Calculated properties

the aqueous cleavage of the B-O bond of [BF3-OSiH3]⁻ (a cluster model of borosilicate glass) by acid hydrolysis with H3O⁺, 3 further explicit waters, etchant at 1 mol/L, direct path with no adduct / DLPNO-CCSD(T)/CBS//B3LYP-D4 plus ωB97M-V/SMD solvation (remark: this method missed its lab check; the change with temperature is unreliable) / log10 of the per-bond transition state theory rate in s⁻¹ at 80 °C in 1 M etchant -2.4 / log10 of the per-bond transition state theory rate in s⁻¹ at 160 °C in 1 M etchant -0.9
C-type Dy2O3, Ru_i / HSE06 (remark: a lower state may be missing; this method missed its lab check on levels) / zero-phonon line (ZPL) for hole capture at q = +1 3.59 eV / Franck–Condon shift for hole capture at charge +1 1.51 eV / avg. phonon energy (h⁺ capture at q = +1) 52 meV / lower limit of the Huang-Rhys parameter for hole capture at q = +1 29.1 / classical barrier ΔEb for non-radiative hole capture in the +1 charge state 0.71 eV / emission peak energy for radiative hole capture in charge state +1 2.07 eV
monoclinic HfO2, Ca_Hf–H_i pair, μ_tot(q = -2) = 1 μB, μ_tot(q = -3) = 0 μB, q = -2 in a metastable atomic configuration / r2SCAN + one-dimensional multiphonon theory with HSE06 coupling (remark: one charge is never the lowest (negative U); the pair isn't bound at some charges; the host also self-traps holes; from an extrapolated curve; other routes probably dominate; near or past the s-wave limit, so it only shows fast capture; depends on where the coupling is taken; such values missed their lab check badly, and real capture can be far faster) / direct non-radiative multiphonon capture cross-section for holes at 300 K, defect initially in charge state -3 6.4e-14 cm²
In-Ga-Zn oxide (amorphous, 3:1:1 metal atomic ratio), Ga atom (bonded to 5 O; to 4 O without the defect; 3.76 Å from the defect) at interstitial H (charge -1; as a hydroxyl; nearest metals In at 2.3 Å, Zn at 2.3 Å, Zn at 2.6 Å, In at 2.7 Å and In at 2.8 Å) / r2SCAN (remark: not checked against measurements; a learned potential made the glass; it may ionize in a larger cell; metals trap two of the electrons, and in HSE06 such forms are almost never as stable as charge +1; without the cell's charged background, about 0.2 eV higher per unit of positive charge; with the core hole its sign may differ) / Ga 1s binding energy shift in the initial-state approximation, relative to the Ga mean in the pristine film 0.01 eV / Ga 1s binding energy shift in the initial-state approximation, relative to the same atom without the defect -0.12 eV
bare Si0.5Ge0.5(100) slab with surface dimers buckled in a p(2 × 2) pattern, F atom (bonded to Si of the surface) of reacted BF3 (split into BF2 (on Ge) and F (on Si)), surface coverage 0.82 nm⁻² / HSE06 ΔSCF on r2SCAN+rVV10 geometries (remark: its lab check passed, but had no case like this; one random arrangement of the alloy; other products may be lower) / F 1s core-level binding energy (CLBE, from the surface's pre-adsorption vacuum level, aligned to one measured peak) 690.21 eV
zinc-blende CdS (F-43m), Pb_Cd / DD-RSH-CAM (remark: spin-orbit coupling matters here, and is left out) / E(+/2+) - E_VBM 0.95 eV / E_CBM - E(+/2+) 1.73 eV / E(0/+) - E_VBM 1.31 eV / donor ionization energy (0/+) 1.37 eV
SiHCl3* → SiHCl2* + Cl* on Co/Si-terminated CoSi(100) with 1.3 iPr-amd per nm², 1.56 nm² cell, iPr-amd: N,N'-diisopropylacetamidinate / harmonic transition-state theory on optB88-vdW//rev-vdW-DF2 (remark: the same calculation in rev-vdW-DF2 missed its lab check on clean surfaces' barriers; the saddle is mainly another motion than the bond's breaking) / log10 k_fwd (s⁻¹) at 200 °C 11.3 / log10 k_fwd (s⁻¹) at 300 °C 11.5 / log10 k_fwd (s⁻¹) at 400 °C 11.7 / log10 of the backward rate constant in site⁻¹ s⁻¹ at 300 °C and unit coverages -1.2
pristine bixbyite-type In2O3(111), Si atom (in F3Si; bonded to 3 F, and to O of the surface) of reacted SiF4 (split into F3Si (on O) and F (on In)), surface coverage 0.56 nm⁻² / r2SCAN+rVV10 (remark: other products may be lower) / Si–F bond length 1.57 angstrom / adsorbate–substrate bond distance d(Si–O) 1.61 angstrom / vertical offset Δz from the highest non-H atom of the pre-adsorption surface 1.8 angstrom
C-doped GaP (F-43m, 3.9×10²⁰ cm⁻³, 1.56% of Ga sites substituted), non-SOC calculation, ordered array of neutral impurities, host at its undoped r2SCAN lattice constants / TASK on r2SCAN geometries (remark: not checked against measurements) / carbon character of the conduction band edge 5.6 % / exchange splitting of the conduction band minimum (minority minus majority spin) 0.029 eV
Mo(N(CH3)2)4(NH3)* → Mo(N(CH3)2)4* + NH3* on Mo/N-terminated β-Mo2N(001) / harmonic transition-state theory on optB88-vdW//rev-vdW-DF2 (remark: the same calculation in rev-vdW-DF2 missed its lab check on barriers; the barrier may be far too high, as the path may not begin at the reactant's lowest pose; no saddle, as the path falls straight to the products; further bonds break past the saddle) / log10 k_fwd (s⁻¹) at 200 °C 10.1 / log10 k_fwd (s⁻¹) at 300 °C 10.7 / log10 k_fwd (s⁻¹) at 400 °C 11.0
an extra Cl atom in amorphous W2C, mean over cells, without zero-point energy / PBEsol on rescaled r2SCAN geometries (remark: not checked against measurements; the glass itself settled at a saddle, which makes this unsure; a most stable site has a host atom moved to another place, and a lower one may have been missed; a site's energy may be too low, if the glass itself settled; for H in metallic glasses such barriers are mostly above the measured ones; a learned potential made the glass) / diffusion barrier 3.57 eV
gaseous BCl3(thf), name: trichloro(tetrahydrofuran)boron / G0W0@ωB97X-D3(BJ)//ωB97X-D3(BJ) (remark: not checked against measurements) / EB of occupied level 16 (numbered from the HOMO, degenerate levels grouped) 21.1 eV / EB of occupied level 17 (numbered from the HOMO, degenerate levels grouped) 21.4 eV / EB of occupied level 18 (numbered from the HOMO, degenerate levels grouped) 24.3 eV / EB of occupied level 19 (numbered from the HOMO, degenerate levels grouped) 24.4 eV / EB of occupied level 20 (numbered from the HOMO, degenerate levels grouped) 25.0 eV / EB of occupied level 21 (numbered from the HOMO, degenerate levels grouped) 25.6 eV
reaction Ni(tmeda)Cl2* + SiH3* → Ni(tmeda)Cl* + SiH3Cl* on Ni/Si-terminated NiSi(010) (axes b < a < c), tmeda: tetramethylethylenediamine / harmonic transition-state theory on r2SCAN+rVV10//rev-vdW-DF2 (remark: the same calculation in rev-vdW-DF2 missed its lab check on barriers; a pose with a barely broken bond is lower; the path may rise further; only an estimate, as no saddle converged) / lg(kf/s⁻¹) at 200 °C, site-normalised, unit coverages 8.8 / lg(kf/s⁻¹) at 300 °C, site-normalised, unit coverages 9.4 / lg(kf/s⁻¹) at 400 °C, site-normalised, unit coverages 9.8
aqueous conversion of [Mn(C6H5O2)(H2O)4]⁺ (octahedral, sextet, ligand bound by 1 phenolic O and 1 phenolic OH, protonated at coordinated phenolic O) to [Mn(C6H5O2)(H2O)5]⁺ (octahedral, sextet, ligand bound by 1 phenolic O, protonated at phenolic O), balanced by liquid water; ligand, in any protonation state: catecholate / r2SCAN-D4/SMD//B3LYP-D4 with no outer waters (remark: not checked against measurements) / standard Gibbs energy change at 25 °C 15.7 kJ mol⁻¹
hydrolysis of the Ti–O bond in the TiO2 cluster model Ti(OH)F2-OTi(OH)3 by H2O in aqueous solution, +3 explicit H2O, pure H2O, hydrolysis / LC-ωPBE-D3(BJ)/SMD//B3LYP-D4 (remark: this method missed its lab check; the metal has fewer neighbors than in many solids, so may react far more easily than its film; the metal may hold too few waters; ωB97M-V's barriers on metals are below measured ones; forms with a further bridge, which can be much lower, were left out) / largest free energy barrier at 25 °C measured from the reactants or any preceding minimum 31.4 kJ mol⁻¹ / log10 of the reaction rate per bond in 1/s from the Eyring equation for pure water at 25 °C 7.3
a-InGaZnO4 (6.9 OH/nm²), reaction OH* + aniline → NHPh* + H2O (surface group's replacement), lateral cell size 1.16 nm² / rev-vdW-DF2//r2SCAN+rVV10 (remark: not checked against measurements; a higher saddle may lie on the way; one patch of a glass that a learned potential made; other bonds change too; the barrier may be largely the molecule's release from another site; the path ends above the lowest product, and the step's own rise may be far lower) / overall energy barrier including desorption (largest rise from any state to a subsequent one) 1.37 eV
Ga3AlP4 (P-43m), Cr_Ga, ordered phase of the alloy / r2SCAN with HSE06 band edges (remark: less sure for a partly filled d or f shell; this method missed its lab check) / E(0/+) - E_VBM 0.70 eV / donor ionization energy (0/+) 1.59 eV / acceptor ionization energy (−/0) 1.21 eV / E_CBM - E(−/0) 1.08 eV / E(2−/−) - E_VBM 1.96 eV / E_CBM - E(2−/−) 0.33 eV
amorphous indium zinc oxide (In:Zn = 1:3 in atomic ratio) with interstitial hydrogen, simulation cell of 153 atoms, sample ID 2 / r2SCAN + transition-state theory (remark: a learned potential made the glass; not checked against measurements) / D(H⁺)/D(D⁺) at 100 °C 1.3 / D(H⁺)/D(D⁺) at 200 °C 1.2
oxygen interstitial close to the amorphous ZrO2/amorphous Al2O3 interface, z = 0.9 Å into a-Al2O3 (z = 0 at interface 1), bonding neighbors: q = +2, 2 Al + 1 Zr, and q = -2, 3 Al / HSE06 (remark: one site in one model; the defect moves or rebonds away from this site; not converged with the cell's size; its depth differs with its charge; this method missed its lab check) / Fermi level above the amorphous ZrO2 VBM at which charge states 0 and -2 have equal formation energy 2.23 eV / depth of the (0/-2) defect level below the conduction band edge of amorphous ZrO2 2.83 eV / Fermi level above the amorphous Al2O3 VBM at which charge states 0 and -2 have equal formation energy 2.25 eV / depth of the (0/-2) defect level below the conduction band edge of amorphous Al2O3 3.19 eV
an N vacancy near the interface of pseudomorphic Al0.5Ga0.5N on GaN(0001), 4.2 Å into the GaN from interface 1, the Ga face, (0001), of GaN against Al0.5Ga0.5N, at a site bonded to 4 Ga / HISS (remark: one site in one model; the same calculation in HSE06 missed its lab check) / effective correlation energy U (negative for negative-U behavior), charge state +2 -0.06 eV / effective correlation energy U (negative for negative-U behavior), charge state +1 2.75 eV / effective correlation energy U (negative for negative-U behavior), charge state 0 0.05 eV
Hf(CH3)(NH3)Cp2 adsorbed on Hf/N-terminated HfN(100) / r2SCAN+rVV10//rev-vdW-DF2 (remark: the same calculation in rev-vdW-DF2 missed its lab check) / formation energy (reference phases: Hf(s), CH4(g), NH3(g), H2(g)) 10.22 eV
alpha-quartz SiO2, S_O–Zr_Si pair, μ_tot(q = +3) = 1 μB, μ_tot(q = +2) = 0 μB, q = +3 in a metastable atomic configuration / DD-r2SCAN (remark: it has rearranged away from the named sites; an unsure charge correction; such values missed their lab check) / PL band width W(0 K) for electron capture by the +3 state 0.66 eV
TaB2 (P6/mmm), Re migration by the vacancy mechanism, on Ta's site, paired with a vacancy of Ta / PBEsol on r2SCAN geometries (remark: the same calculation in r2SCAN missed its lab check) / Q at fixed vacancy concentration 5.16 eV
reaction SiH3Cl* → SiH2Cl* + H* on Si-terminated PtSi(011) (axes b < a < c) precovered with 17.7 Pt per nm², lateral cell area: 1.58 nm² / r2SCAN+rVV10//rev-vdW-DF2 (remark: the same calculation in rev-vdW-DF2 missed its lab check on clean surfaces' barriers; an adsorbed state may be short-lived; the path may rise further; only an estimate, as no saddle converged; further bonds break past the saddle; the top lies below the separated reactants or products) / activation barrier for the back reaction starting from separately adsorbed products 1.27 eV
reaction (CH3)2NNH2* → CH3N(CH2)NH2* + H* on Mo(110) with 1.1 toluene per nm² preadsorbed, lateral cell area: 1.75 nm² / harmonic transition-state theory on optB88-vdW//rev-vdW-DF2 (remark: the same calculation in rev-vdW-DF2 missed its lab check on clean surfaces' barriers; any barrier to entering the layer is left out; may be too fast, as any rise to the separated fragments isn't counted) / log10 of the unblocked reaction probability per gas-surface encounter at 300 °C (no blocking by the layer) 0.0
decomposition of adsorbed SiI2 to adsorbed SiI and adsorbed I on silicon-terminated HfSi(210) (indexed with b < c < a) / rev-vdW-DF2 (remark: this method missed its lab check) / activation energy from the adsorbed reactant 0.14 eV / ETS relative to the gas-phase reactant -3.06 eV
GaP, O_P–Zn_Ga pair, charge -1, spin 1/2, about Cs symmetry, nucleus: P with 4 Ga at 2.35 to 2.38 Å, 2.38 Å from the atom with the most spin, mean of 2 alike / PBEsol on HSE06 geometries (remark: this charge is never the stable one; the isotropic part lacks core polarization; in a test radical the isotropic part was over 25% off the all-electron value) / isotropic hfcc a(³¹P) 88.5 MHz / ³¹P anisotropic hyperfine coupling constant b (A∥ = a + 2b) 12.5 MHz
corundum (Al2O3), Mg_Al–N_O pair, C1-symmetric defect with net charge +3 / PBEsol at r2SCAN's lattice / mean N–O distance (defect N to 2 O neighbours) 1.362 angstrom
amorphous In-Ga-Zn oxide (In:Ga:Zn = 5:1:3), random O atom, defect-free / r2SCAN with half a core hole (remark: such values missed their lab check; a learned potential made the glass) / site-averaged O K-edge XANES onset energy (48 sites, 0.25 Mb cross-section criterion, 1 eV broadening, energy scale aligned with the measured ZnO peak) 531.65 eV / lowest O K-edge XAS onset energy among 48 sites (at a cross section of 0.25 Mb, broadened by 1 eV, aligned to the experimental ZnO peak) 530.79 eV / onset energy E_onset of the O K absorption edge at 0.25 Mb (largest of 48 site values, 1 eV broadening, calibrated against the measured ZnO peak) 533.13 eV / 1σ spread in the O K-edge onset energy across 48 sites 0.50 eV / site-averaged oxygen K-edge X-ray absorption onset for the 6 atoms bound to 2 indium and 1 gallium (taken at 0.25 Mb after 1 eV broadening and calibration to the experimental peak of ZnO) 531.88 eV
PtAl2 (Fm-3m), Zr_Pt / PBEsol on r2SCAN geometries (remark: not checked against measurements) / dissolution energy of Zr with elemental bulk Zr and Pt as reference states 4.30 eV
amorphous Ga-Zn oxide (Ga:Zn = 1:2), Zn atom (with a share of the trapped electrons; neighbours O at 1.94 and 1.97 Å; nearest metal Zn at 2.37 Å; 2.89 Å from the defect) at interstitial H (charge -1; as a hydroxyl; nearest metals Ga at 2.4 Å, Zn at 2.4 Å, Zn at 2.5 Å, Zn at 2.6 Å and Zn at 2.7 Å) / r2SCAN ΔSCF (remark: not checked against measurements; a learned potential made the glass; metals trap two of the electrons, and in HSE06 such forms are almost never as stable as charge +1; without the cell's charged background, about 0.2 eV higher per unit of positive charge) / Zn 2p BE shift vs. mean Zn BE of the defect-free film -0.07 eV
a shorted capacitor of polar (Pca21) Hf0.5Zr0.5O2 (001) between Mo(110) electrodes, 8 cation planes thick, ordered alloy, bcc Mo strained to fit the film, single domain, polarization counted from cubic fluorite, with In in place of all the outermost cations and 1/2 O removed for each outermost cation at its top interface, at the top electrode / PBEsol on r2SCAN+rVV10 geometries (remark: the same calculation in r2SCAN+rVV10 missed its lab check; an interface reacted; includes any change in the interface's bonding) / electron barrier change ΔΦn upon polarization switching (away from the electrode minus toward it) 0.92 eV